Task: estimate the r2SCAN result for AgSbP$_{2}$O$_{8}$ [P$\bar{3}$].
Answer: V$_{zz}$ at the Ag nucleus 6.86 ×10²¹ V/m², Ag quadrupolar asymmetry parameter η$_{Q}$ 0.00, V$_{zz}$ at the Sb nucleus -1.99 ×10²¹ V/m², Sb quadrupolar asymmetry parameter η$_{Q}$ 0.00, Sb quadrupolar coupling constant C$_{Q}$ (absolute value) 26.2 MHz and highest Sb NQR frequency 7.85 MHz

Task: estimate the r²SCAN+rVV10 result for Sc4PI5 [C2/m].
Answer: V$_{zz}$ at the P nucleus -1.50 ×10²¹ V/m² and P quadrupolar asymmetry parameter η$_{Q}$ 0.38